Pd_3 on the α-cristobalite SiO2(101) surface, surface F concentration 4.9 nm⁻², most stable structure located, not reacted with the substrate | rev-vdW-DF2 (remark: the same calculation in r2SCAN+rVV10 missed its lab check; an atom lies within the surface) | binding energy per atom against isolated adatoms (positive if bound): 0.88 eV | energy to detach one atom as an isolated adatom: 1.82 eV
monoclinic hafnium oxide, N_{O}-Cu_{i} pair, charge state 0, at the O site coordinated by 4 Hf at 2.14–2.25 Å | DFT-r2SCAN | Bader charge of O (one atom 5.3 Å from the defect's centre): -1.35 e
bare Si(100) slab with p(2×2) dimer buckling, Cl atom (bonded to Si of the surface; one of 2 alike) of reacted MoCl5 (split into Cl3Mo (on Si) and 2 × Cl (on Si)), coverage 0.85 × 10¹⁴ cm⁻² | r²SCAN ΔSCF on r²SCAN+rVV10 geometries (remark: its lab check passed, but had no case like this; other products may be lower) | core-level Cl 2p3/2 binding energy (from the vacuum level of the adsorbate-free surface, calibrated to one measured line): 204.04 eV